First-principles data

Calculations on one impact of a neutral 50 eV Ar atom on SiO2(101) (α-cristobalite), 4.9 nm⁻² single silanols + 2.5 nm⁻² added HF (vertical incidence, aimed 0.1 Å from the highest Si, line passing 0.65 Å from an F at z = +0.4 Å and 0.10 Å from an Si at z = −1.1 Å (z up from the top), slab 0 K) with r2SCAN molecular dynamics (remark: not checked against measurements; one trajectory, not a mean) yield an outgoing angle of the reflected argon atom with respect to the surface normal of 41 ° and an angle between the incoming and outgoing velocity vectors of the reflected argon of 139 °.